When Sc2PoS2 (Immm) is calculated with r2SCAN+rVV10, the average electron effective mass is 0.62 m_e.

When KPbCoCl5 (C2/c) is calculated with r2SCAN+U+rVV10, the average electron effective mass is 18.00 m_e.